- Cs<sub>5</sub>IrO<sub>6</sub> (space group C2/m, #12): r²SCAN Ir-site V<sub>zz</sub> -14.9 ×10²¹ V/m², asymmetry parameter η of the Ir EFG tensor 0.33, absolute value of eQV_zz/h at the iridium nucleus 294 MHz, maximum iridium nuclear quadrupole resonance (NQR) frequency 150 MHz
- MgCoFeO4 (space group P4122): r²SCAN+U Mg-site V<sub>zz</sub> 0.048 ×10²¹ V/m², asymmetry parameter η of the Mg EFG tensor 0.33, absolute value of eQV_zz/h at the magnesium nucleus 0.231 MHz, maximum magnesium nuclear quadrupole resonance (NQR) frequency 0.068 MHz, Co-site V<sub>zz</sub> 0.41 ×10²¹ V/m², asymmetry parameter η of the Co EFG tensor 0.71
- IrRh<sub>5</sub> (space group Amm2, #38): r²SCAN Ir-site V<sub>zz</sub> -3.39 ×10²¹ V/m², asymmetry parameter η of the Ir EFG tensor 0.68, absolute value of eQV_zz/h at the iridium nucleus 66.8 MHz, maximum iridium nuclear quadrupole resonance (NQR) frequency 35.9 MHz
- Au<sub>2</sub>Cs<sub>3</sub>KSb<sub>2</sub> (space group Pm, #6): r²SCAN+rVV10 Au-site V<sub>zz</sub> -51.6 ×10²¹ V/m², asymmetry parameter η of the Au EFG tensor 0.13
- As<sub>3</sub>Au<sub>3</sub>Ba (space group Pm-3n, #223): r²SCAN+rVV10 Au-site V<sub>zz</sub> 6.87 ×10²¹ V/m², asymmetry parameter η of the Au EFG tensor 0.00, absolute value of eQV_zz/h at the gold nucleus 90.9 MHz, maximum gold nuclear quadrupole resonance (NQR) frequency 45.4 MHz
- Au<sub>2</sub>Ge<sub>4</sub>Pd<sub>2</sub>Sr<sub>3</sub> (space group Immm, #71): r²SCAN Au-site V<sub>zz</sub> 35.9 ×10²¹ V/m², asymmetry parameter η of the Au EFG tensor 0.29
- Sr2Pt3Au4 (space group Fmmm): r²SCAN Au-site V<sub>zz</sub> -21.7 ×10²¹ V/m², asymmetry parameter η of the Au EFG tensor 0.13
- AuCoNa<sub>4</sub>O<sub>5</sub> (space group Cmcm, #63): r²SCAN+U Au-site V<sub>zz</sub> 20.5 ×10²¹ V/m², asymmetry parameter η of the Au EFG tensor 0.51
- La2Cu4AuSn3 (space group P-4m2): r²SCAN Au-site V<sub>zz</sub> 19.8 ×10²¹ V/m², asymmetry parameter η of the Au EFG tensor 0.00
- IrZn<sub>2</sub>Zr (space group Pmmn, #59): r²SCAN Ir-site V<sub>zz</sub> -8.35 ×10²¹ V/m², asymmetry parameter η of the Ir EFG tensor 0.40
- Hg<sub>2</sub>ILiO<sub>6</sub> (space group R-3, #148): r²SCAN Hg-site V<sub>zz</sub> 33.3 ×10²¹ V/m², asymmetry parameter η of the Hg EFG tensor 0.00, absolute value of eQV_zz/h at the mercury nucleus 311 MHz, maximum mercury nuclear quadrupole resonance (NQR) frequency 156 MHz
- AuMgPdPt (space group Pmmm, #47): r²SCAN Pt-site V<sub>zz</sub> -8.81 ×10²¹ V/m², asymmetry parameter η of the Pt EFG tensor 0.14, Au-site V<sub>zz</sub> -11.6 ×10²¹ V/m², asymmetry parameter η of the Au EFG tensor 0.69
- TlAuPuTe$_3$ (space group Cmcm, #63): r²SCAN+rVV10 Au-site V<sub>zz</sub> -5.55 ×10²¹ V/m², asymmetry parameter η of the Au EFG tensor 0.03, absolute value of eQV_zz/h at the gold nucleus 73.4 MHz, maximum gold nuclear quadrupole resonance (NQR) frequency 36.7 MHz
- Ca<sub>2</sub>PtZn (space group P4/mmm, #123): r²SCAN Pt-site V<sub>zz</sub> -7.74 ×10²¹ V/m², asymmetry parameter η of the Pt EFG tensor 0.01
- AuRh<sub>2</sub>Sr<sub>6</sub> (space group P-31m, #162): r²SCAN Au-site V<sub>zz</sub> -1.14 ×10²¹ V/m², asymmetry parameter η of the Au EFG tensor 0.00, absolute value of eQV_zz/h at the gold nucleus 15.0 MHz, maximum gold nuclear quadrupole resonance (NQR) frequency 7.52 MHz
- CPtSc<sub>3</sub> (space group Pm-3m, #221): r²SCAN Sc-site V<sub>zz</sub> -12.4 ×10²¹ V/m², asymmetry parameter η of the Sc EFG tensor 0.00, absolute value of eQV_zz/h at the scandium nucleus 65.8 MHz, maximum scandium nuclear quadrupole resonance (NQR) frequency 14.1 MHz, Pt-site V<sub>zz</sub> -0.39 ×10²¹ V/m², asymmetry parameter η of the Pt EFG tensor 0.00